Simulation summary

PtSn2 [I4/mcm] | r²SCAN | density: 11.30 g/cm³ | mean distance to the nearest neighbour: 2.883 Å | lattice constant a: 6.629 Å | lattice constant c: 5.787 Å | mean distance from the Pt site to its 10 nearest neighbours: 2.885 Å
CdMg2S2Te [P3m1, no. 156] | r²SCAN | density: 4.608 g/cm³ | mean distance to the nearest neighbour: 2.712 Å | lattice constant a: 3.906 Å | lattice constant c: 9.619 Å | mean distance from the Cd site to its 6 nearest neighbours: 2.857 Å
sulfur [P3121, no. 152] | PBEsol | density: 2.137 g/cm³ | mean distance to the nearest neighbour: 2.069 Å | lattice constant c: 4.387 Å | mean distance from the S site to its 2 nearest neighbours: 2.069 Å [measured: S (S8 molecular solid, Fddd): density 2.07 g/cm³ (298 K)]
Ga4HfZr [P6/mmm, no. 191] | r²SCAN | density: 8.703 g/cm³ | mean distance to the nearest neighbour: 2.562 Å | lattice constant a: 4.081 Å | lattice constant c: 7.259 Å | mean distance from the Hf site to its 14 nearest neighbours: 3.057 Å